Simulation summary

According to r2SCAN + harmonic transition-state theory, a Si dangling bond (backed by two Si and one Ge, a centre of the Pb family) near the interface of SiO2/Si0.5Ge0.5(001) interface with the Si0.5Ge0.5 strained to Si (0.9 Å into the Si0.5Ge0.5 from interface 1, total charge 0, reaction: Si• + HCl → Si-Cl + H) (remark: one path at one site in one model; a route with other bond changes is lower; the released atom ends up bonded, not free; the products have a lower arrangement; only H's modes are counted; no tunnelling; not checked against measurements) has a reverse H/D kinetic isotope effect at 125 °C of 3.2 and a reverse H/D kinetic isotope effect at 400 °C of 2.0.
According to r2SCAN + harmonic transition-state theory, a Ge3≡Ge• dangling bond near the GeO2/Ge(001) interface (1.5 Å into the Ge from interface 2, total charge 0, reaction: Ge-H + H2O → Ge-OH + H2) (remark: one path at one site in one model; the products have a lower arrangement; only H's modes are counted; no tunnelling; not checked against measurements) has a reverse H/D kinetic isotope effect at 125 °C of 2.5 and a reverse H/D kinetic isotope effect at 400 °C of 2.3.